compound; symmetry; method; maximum long-time d-shell magnetic moment in the paramagnetic phase [μ_B]; largest equal-time local magnetic moment of any d shell [μ_B]; quasiparticle mass renormalization
A15 Nb3Al; Pm-3n; PBEsol+DMFT; 0.194; 1.744; 1.137